DFT results

Calculations on a defect pair of substitutional scandium on the silicon site and a carbon self-interstitial in 4H-SiC (No. 186) (4H polytype, charge state -1, point group Cs) with RPBE at r2SCAN's lattice yield a length of the defect's C-C bond of 1.363 Å.